DFT results

Formula  Symmetry  Theory  Result
ordered Ba3As0.5P1.5  R3, rhombohedral  r2SCAN+rVV10  shear modulus 9.1 GPa; Young's modulus E 24.8 GPa; Poisson's ratio (μ) 0.36; mass density 3.98 g/cm^3; inverse volume compressibility 28.5 GPa; universal anisotropy index A^U 0.16
Mn7Hf4Ge6  Im-3m, cubic  r2SCAN + spin-orbit coupling  spin magnetisation 0.58 T